PBEsol ΔSCF on r2SCAN+rVV10 geometries run on bare Mo(110) slab, N atom (bonded to H, C and Si, and to Mo of the surface; one of 2 alike) of intact adsorbed SiH2(NHtBu)2, surface coverage 0.65 nm⁻² (remark: not checked against measurements; at best metastable, as a reacted form is lower) finished: core-level N 1s binding-energy shift (relative to N bonded to H, C and Si in gaseous SiH2(NHtBu)2, after adding the adsorbate-free surface's work function) = -0.06 eV